crystal	system	method	remark	result
unsupported 8-cation-layer ZrO2 (011) slab cleaved from the monoclinic P21/c phase	1 HCl adsorbed on each surface per 38 Å² cell	r2SCAN+rVV10	not checked against measurements	cation layer 1 effective coordination number (layers numbered from the surface, mean of top and bottom) 5.9; cation layer 2 effective coordination number (layers numbered from the surface, mean of top and bottom) 6.7; cation layer 3 effective coordination number (layers numbered from the surface, mean of top and bottom) 6.8; cation layer 4 effective coordination number (layers numbered from the surface, mean of top and bottom) 6.7
unsupported 6-cation-layer HfO2 (001) slab cleaved from the tetragonal P42/nmc phase	Miller indices refer to a 3.6 × 3.6 × 5.2 Å cell, 1×2 supercell, clean surfaces	r2SCAN+rVV10	not checked against measurements; it may have no barrier to the lower form; only metastable	cation layer 1 effective coordination number (layers numbered from the surface, mean of top and bottom) 4.6; cation layer 2 effective coordination number (layers numbered from the surface, mean of top and bottom) 5.8; cation layer 3 effective coordination number (layers numbered from the surface, mean of top and bottom) 6.3
free-standing Hf0.5Zr0.5O2 slab (parent phase: non-polar orthorhombic Pbcn, orientation: (011), cation layers: 5)	Miller indices referred to a 4.9 × 5.7 × 5.2 Å cell, alternating Hf and Zr planes, clean surface	r2SCAN+rVV10	not checked against measurements; it may have no barrier to the lower form; only metastable	eff. coordination no., cation layer 1 from the higher-vacuum-level side 4.3; eff. coordination no., cation layer 2 from the higher-vacuum-level side 5.5; eff. coordination no., cation layer 3 from the higher-vacuum-level side 5.7; eff. coordination no., cation layer 4 from the higher-vacuum-level side 5.5; eff. coordination no., cation layer 5 from the higher-vacuum-level side 4.4